## Ba2In2Bi2P (C2/m, monoclinic), silicon atom occupying a bismuth lattice site (SiBi), on 1 of 8 sublattice sites
r²SCAN results
remark: doubtful
substitutional energy: 1.3 eV

## Sc3Sn3Si2 (P-62m, hexagonal)
PET-OMAD-S (machine-learned potential) results
formation energy per atom: -0.5 eV atom⁻¹

## Cu17In2 (R-3m)
HSE06 results
density of states within about 0.4 eV of the Fermi energy: 0.257 states/eV per atom

## Fe7PtNi6 (P4/mmm, tetragonal)
PBEsol results
bulk modulus K: 217 GPa